First-principles data

intermetallic CoPd (10-10) (space group R-3m, No. 166) (5.3 Å thick) was studied in MEAM (force field), where its surface energy γ equals 2.00 J m-2.
Within PBE, intermetallic Zr2IrAuSn2 (11-20) (space group R3m, No. 160) (11.3 Å thick) (remark: doubtful: it includes the strain energy of another functional's geometry) is found to have a surface energy γ of 1.62 J m-2.
Within PET-OMat-S (machine-learned potential), the (010) surface of In3GaSb4 (space group Cm) (9.3 Å film) is found to have a surface energy γ of 0.36 J m-2.
The (110) surface of Ba2YTaO6 (space group Fm-3m) (11.9 Å film) was studied in PBE (remark: doubtful: it includes the strain energy of another functional's geometry), where its surface energy γ equals 1.34 J m-2.